When an O atom (bonded to 2 In and 2 Zn; 3.78 Å from the defect) at interstitial H (charge -1; as H on metal; nearest metals In at 1.8 Å, Zn at 2.0 Å, Zn at 2.5 Å, Ga at 3.2 Å and Zn at 3.2 Å) in amorphous InGaZnO4 quenched at 270 K/ps is calculated with HSE06 on r2SCAN geometries (remark: such values missed their lab check; a learned potential made the glass; usually not the lowest form at this charge; includes a lasting rearrangement of the glass), the ¹⁷O quadrupolar coupling constant C_Q is 4.73 MHz.